Computed values

r2SCAN gives orthorhombic Ti2Pd6Cu (space group Fmmm) a colour CIELAB (L*) of 80, a colour CIELAB (a*) of -1, a colour CIELAB (b*) of 0.00 and a colour CIELAB (C*) of 1.
r2SCAN predicts that tetragonal Cu3SiS4 (space group I-42m) has a reflectance (450 nm) of 19 %, a reflectance (550 nm) of 15 %, a reflectance (633 nm) of 11 % and a reflectance (650 nm) of 10 %.
r²SCAN+U predicts that monoclinic CaCrP4O12 (space group C2/c) has a shear modulus of 22.6 GPa, a Young's modulus of 57.8 GPa, a Poisson ratio of 0.28, a density of 2.84 g/cm³, a hydrostatic bulk modulus of 40.5 GPa and a universal anisotropy index of 2.1.
HSE06 gives cubic CsNa4Ag3F12 (space group Im-3) a calculated gap of one spin of 3.98 eV.
r2SCAN gives tetragonal SrPt2Al9 (space group I41/amd) an interband ε2 (0.5 eV) of 95, an interband ε2 (0.75 eV) of 66, an interband ε2 (1 eV) of 55, an interband ε2 (1.25 eV) of 46, an interband ε2 (1.5 eV) of 36 and an interband ε2 (2 eV) of 26.
r2SCAN predicts that monoclinic Sc2Ta3C4 (space group C2/m) has a mean Bader basin volume (Sc) of 10.6 Å³, a mean Bader basin volume (Ta) of 13.8 Å³ and a mean Bader basin volume (C) of 13.1 Å³.
r2SCAN gives trigonal Ba3LaBi2O9 (space group P-3m1) a states at Fermi level with spin-orbit coupling of 0.13 per eV per atom.
r²SCAN+rVV10 predicts that monoclinic Na4ThS4 (space group C2/m) has a hole mass (along b) of 0.94 m_e, a hole mass (at 16° from the normal to the ab plane) of 3.8 m_e and a hole mass (at 16° from a) of 8.0 m_e.